Computed values

Within PET-MAD-S 1.6 (machine-learned potential), Ag2InSn (Cmmm) (-1% biaxial strain in the (010) plane) is found to have an energy difference ΔE with respect to the unstrained lattice of 1.519 meV atom⁻¹ and an average in-plane normal stress (+ tensile, − compressive) of -1.150 GPa.

KCsTeCl6 (F-43m) (+4.5% isotropic strain within the (111) plane) was studied in DFT-PBE, where its calculated energy band gap equals 2.7 eV.

ScInO3 (R32) (at 8 GPa) was studied in optB88-vdW, where its calculated minimum direct band gap equals 3.386 eV.

Within PBE+D3(BJ), AlInNSb (Pm) is found to have a heat of formation of -0.1 eV/atom.

Within DFT (r2SCAN), ZnSnN2 (R3m) (-2% biaxial strain in the (0001) plane) is found to have a cell volume per atom of 13 Å³/atom.

AlBSb2 (R3m) (+0.75% isotropic strain within the (0001) plane) was studied in PET-MAD-S 1.6 (machine-learned potential), where its energy difference ΔE with respect to the unstrained lattice equals 1.068 meV atom⁻¹ and its average in-plane normal stress (+ tensile, − compressive) equals 0.958 GPa.

Within SevenNet-l3i5 (machine-learned potential), ZrAl2SrO6 (I-42m) (remark: without LO-TO splitting) is found to have a highest optical phonon frequency at Γ of 720 1/cm.

Si (I4/mmm) (input structure in space group I4/mmm) was studied in DFT (LDA), where its density of states N(E) averaged over approximately EF ± 0.2 eV equals 0.394 states/eV per atom, its Fermi velocity averaged over the Fermi surface equals 17.74 10⁵ m/s and its relative energy (diamond lattice taken as zero) equals 388.2 meV atom⁻¹.

Within PET-MAD-S 1.6 (machine-learned potential), PbSi3C4 (Pmm2) is found to have a K0 of 190 GPa.

Within DFT-PBE, Hg2Cu2N (P4/mmm) is found to have a cell volume per atom of 18 Å³/atom.

ordered NiS0.5Se0.5 (P-6m2) was studied in DFT-PBEsol, where its unit-cell parameter a equals 3.524 Å, its lattice constant c equals 5.118 Å, its density equals 6.890 g/cm3, its average nearest-neighbor distance equals 2.391 Å, its minimum distance from Se to its nearest neighbors equals 2.431 Å and its longest Se–X distance (X = first-shell neighbor) equals 2.431 Å.

ordered ZnSe0.5Te0.5 (R3m) was studied in GW (G0W0@PBE), where its calculated minimum direct band gap equals 1.452 eV. In the lab, ZnSe0.5Te0.5 (alloy, F-43m) shows a band gap of 2.12 eV.

Within PET-OMAD-S (machine-learned potential), LuN2 (Fm-3m) is found to have a heat of formation of 0.3 eV/atom.

Mo2WNbS8 (Cm) (at a pressure of 6 GPa) was studied in vdW-DF-cx (remark: doubtful), where its density of states N(E) averaged over approximately EF ± 0.4 eV equals 0.234 states/eV per atom.

Within DFT (r2SCAN), Nb4W3Mo (Pm) (-1.5% biaxial strain in the (001) plane) is found to have a unit-cell parameter a of 2.756 Å, a b of 8.955 Å, a lattice constant c of 5.442 Å, a density of 12.76 g/cm3, an average nearest-neighbor distance of 2.746 Å and a minimum distance from W to its nearest neighbors of 2.734 Å.

Within DFT (r2SCAN), Pd2LaGe2 (I4/mmm) is found to have a heat of formation of -0.9 eV/atom.

Al5GaP6 (P3m1) was studied in DFT-PBEsol, where its heat of formation equals -0.5 eV/atom.

Mg3H4Se5 (P-3m1) (at a pressure of 6 GPa) was studied in DFT (LDA), where its cell volume per atom equals 15 Å³/atom.

Ruddlesden-Popper Sr2SnO4 (I4/mmm) (-2% biaxial strain in the (001) plane) was studied in CHGNet 0.3.0 (machine-learned potential), where its energy difference ΔE with respect to the unstrained lattice equals 8.061 meV atom⁻¹ and its average in-plane normal stress (+ tensile, − compressive) equals -4.583 GPa.

Within DFT-PBEsol, B4N3P (Pmm2) ([010] axis strained uniaxially by +1.2%) is found to have a density of states N(E) averaged over approximately EF ± 0.2 eV of 0.008 states/eV per atom, an energy difference ΔE with respect to the unstrained lattice of 1.947 meV atom⁻¹ and a uniaxial stress (+ tensile, − compressive) of 7.348 GPa.

WNbS4 (Cm) (-1% isotropic strain within the (100) plane) was studied in GFN1-xTB (tight binding), where its density of states N(E) averaged over approximately EF ± 0.2 eV equals 0.693 states/eV per atom and its average in-plane normal stress (+ tensile, − compressive) equals -1.936 GPa.

hexagonal ZnLiSb (P6_3mc) was studied in DFT-PBEsol, where its calculated minimum direct band gap equals 0.372 eV.

cubic perovskite AlLaO3 (at a pressure of 3 GPa) was studied in DFT (LDA), where its unit-cell parameter a equals 3.728 Å, its density equals 6.854 g/cm3, its average nearest-neighbor distance equals 2.019 Å, its minimum distance from La to its nearest neighbors equals 2.636 Å, its longest La–X distance (X = first-shell neighbor) equals 2.636 Å and its volume change equals -1.298 %. Experiment gives AlLaO3 (perovskite, Pm-3m) at ambient pressure a = 3.78 Å. Experiment gives AlLaO3 (rhombohedral perovskite, R-3c) at ambient pressure a density of 6.51 g/cm³.

InF3 (Pm-3m) (biaxially strained by -3% in the (110) plane, cell otherwise fixed) was studied in MACE-MPA-0+D3(BJ) (machine-learned potential) (remark: without LO-TO splitting), where its highest optical phonon frequency at Γ equals 633 1/cm.